With HSE06 on r²SCAN geometries, we obtain for an O atom (bonded to 1 In, 1 Ga and 2 Zn; 3.18 Å from the defect) at an O vacancy (charge +2; the missing O was bonded to 1 Ga and 2 Zn; nearest metals Zn at 2.0 Å, Zn at 2.0 Å, Ga at 2.6 Å, Ga at 2.9 Å and In at 3.7 Å) in amorphous InGaZnO4 (remark: such values missed their lab check; a learned potential made the glass; includes a lasting rearrangement of the glass) a ¹⁷O QCC (C_Q) of -3.34 MHz.